Simulation summary

[DFT (r2SCAN)] Ca5NbO6 in C2/m, -1.2% uniaxial strain along [100]: theoretical band gap = 0.00 eV
[DFT (PBEsol)] tetragonal MoNiAl2 in P4/mmm, tetragonal: theoretical band gap = 0.00 eV
[hybrid DFT (HSE06)] rhombohedral CdHg2Be2O5 in R3m, rhombohedral: theoretical band gap = 0.99 eV
[DFT-LDA] monoclinic Pd5Sn in C2/m, monoclinic: theoretical band gap = 0.00 eV
[hybrid DFT (HSE06)] monoclinic La4RuIrAg2 in Pm, monoclinic: theoretical band gap = 0.00 eV
[PBEsol+DMFT] Ba3RhO6 in C2/m (remark: not the ground state): theoretical band gap = 0.42 eV
[hybrid DFT (HSE06)] tetragonal B2NP in P-4m2, tetragonal, +3% biaxial strain parallel to (110): theoretical band gap = 1.77 eV
[HISS+SOC] tetragonal SrAuAl3 in I4mm, tetragonal: theoretical band gap = 0.00 eV
[LAK] cubic Cd3ZnTe4 in P-43m, cubic: theoretical band gap = 1.46 eV
[DFT (PBEsol)] triclinic LaTeO3F in P-1, triclinic, under uniaxial strain of +1% in the [100] direction, other dimensions fixed: theoretical band gap = 3.58 eV
[HISS+SOC] NbMoSe3Te in P3m1, -3% biaxial strain in the (0001) plane: theoretical band gap = 0.00 eV
[hybrid DFT (HSE06)] beta-MoSi2 in P6222, -2.4% biaxial strain in the (10-10) plane: theoretical band gap = 0.45 eV
[B1WC] CsZnInBr5Cl in P1: theoretical band gap = 3.99 eV
[hybrid DFT (HSE06)] InGaBP3 in P3m1: theoretical band gap = 0.92 eV
[r²SCAN0] Li2TlGaTe4 in I-4, -2% uniaxial strain along [001]: theoretical band gap = 2.38 eV
[hybrid DFT (HSE06)] rhombohedral YCd2SbO6 in R3, rhombohedral: theoretical band gap = 3.51 eV